HSE06 hybrid DFT run on orthorhombic Zn2Li2RbCsO4 (space group No. 21), [001] axis strained uniaxially by +2% finished: computed smallest direct gap = 4.051 eV
HSE06 hybrid DFT run on rhombohedral cesium sodium rhodium chloride (CsNa2RhCl6) (space group No. 148) finished: computed band gap = 3.75 eV